{"formula": "ordered Cd0.8Zn0.2Te", "sg": "R3m", "xc": "derived from AMSET without the carriers' screening of phonons (r²SCAN's bands fitted to HSE06's, with spin-orbit coupling), and from the phonons' Boltzmann equation (r²SCAN+rVV10)", "peak dimensionless figure of merit for electron carriers at 300 K with the calculated phonon thermal conductivity κph": 0.026}
{"formula": "ordered Hg0.2Cd0.8Se", "sg": "R3m", "xc": "derived from AMSET without the carriers' screening of phonons (r²SCAN's bands fitted to HSE06's, with spin-orbit coupling), and from the phonons' Boltzmann equation (r²SCAN+rVV10)", "peak dimensionless figure of merit for electron carriers at 300 K with the calculated phonon thermal conductivity κph": 0.0581}
{"formula": "Ag2ZnSiTe4", "sg": "I-42m", "xc": "derived from AMSET without the carriers' screening of phonons (r²SCAN's bands fitted to HSE06's, with spin-orbit coupling), and from the phonons' Boltzmann equation (r²SCAN+rVV10)", "peak dimensionless figure of merit for electron carriers at 300 K with the calculated phonon thermal conductivity κph": 0.139}
{"formula": "ordered Mg0.75Hg0.25Te", "sg": "R3m", "case": "temperature: 300", "xc": "derived from AMSET without the carriers' screening of phonons (r²SCAN's bands fitted to HSE06's, with spin-orbit coupling), and from the phonons' Boltzmann equation (r²SCAN+rVV10)", "peak dimensionless figure of merit for electron carriers at 300 K with the calculated phonon thermal conductivity κph": 0.0288}